First-principles data

With ωB97M-V/SMD//B3LYP-D4, we obtain for the first transition state in the aqueous cleavage of the Ga-N bond of [Ga(OH)3-NH2]⁻ (a cluster model of GaN in an alkali) by HF (3 further explicit waters, etchant at 1 mol/L, a path on which the metal first binds the new group; at this point: Ga-F forms) a WBI of the Ga–N bond to the leaving group of 0.44, a q_IAO(central Ga) of 1.31 e, a q_IAO(leaving N) of -0.78 e and a forming-bond Ga–F Wiberg index of 0.12. With ωB97M-V/SMD//B3LYP-D4, we obtain for the second transition state in the aqueous cleavage of the Ga-N bond of [Ga(OH)3-NH2]⁻ (a cluster model of GaN in an alkali) by H2O2 (keeping its O-O bond) (3 further explicit waters, etchant at 1 mol/L, a path on which the metal first binds the new group; at this point: Ga-N breaks) a WBI of the Ga–N bond to the leaving group of 0.10, a q_IAO(central Ga) of 1.29 e and a q_IAO(leaving N) of -0.84 e.